Computed values

hexagonal Co5Si (P-62m) was studied in PBEsol+DMFT, where its theoretical E_gap equals 0.00 eV.